DFT results

With DFT (r2SCAN), we obtain for tetragonal Zr3Fe2Co (P4/mmm, no. 123) a ρλ figure of merit along the worst transport axis of 13.3 ×10⁻¹⁶ Ω m² and a current spin polarization of 37 %.